Computed values

VNbO4 [P-6m2], neutral Nb-on-V antisite, 24-atom cell / DFT (LDA) / density of states within about 0.4 eV of the Fermi energy 0.582 states/eV per atom / DOS spin polarization near E$_{F}$ -6.54 % / net μ$_{spin}$ per cell 1.495 μB / largest local magnetic moment (spin contribution) 0.494 μB
Ta$_{2}$Mn$_{3}$Si [P6$_{3}$/mmc, No. 194], (10-10) facet, thickness t = 8.3 Å / DFT-PBEsol / γ$_{surf}$ 3.44 J/m^2
Sc$_{3}$PtNi$_{2}$ [P4/mmm, No. 123] / DFT-PBEsol (remark: without LO-TO splitting) / top zone-centre optical mode 266 cm-1
InTeH [P1, No. 1], Ge substitutional on In (GeIn) (site 2 of 2), site fraction 1/8 / HSE06+D3(BJ) / calculated widest DOS gap near the Fermi level E$_{F}$ 0.720 eV / calculated highest occupied to lowest unoccupied eigenvalue gap 0.000 eV
ilmenite-type NiTiO$_{3}$, N substitutional on O (NO), site fraction 1/24 / DFT-HSE06 (remark: not the ground state) / calculated highest occupied to lowest unoccupied eigenvalue gap 1.591 eV / net μ$_{spin}$ per cell 15 μB / largest local magnetic moment (spin contribution) 1.713 μB
LiYF$_{4}$ [I4$_{1}$/a, No. 88], neutral Y-site vacancy (VY), calculated in a cell of 24 atoms / DFT-HSE06 (remark: doubtful: the cell, or its vacuum, may be too small for this result) / average outward breathing displacement of the defect's nearest neighbours 0.340 Å / maximum host-atom displacement 0.740 Å
Cs$_{2}$OsCl$_{5}$Br [I4mm, No. 107] / DFT-HSE06 (remark: doubtful: the cell's symmetry or starting geometry may have kept it from a lower structure) / calculated band gap 0.00 eV
NbTe$_{3}$, Zr substitutional on Nb (ZrNb) in a sheet, site fraction 1/8 / DFT-r2SCAN / density of states within about 0.4 eV of the Fermi energy 0.407 states/eV per atom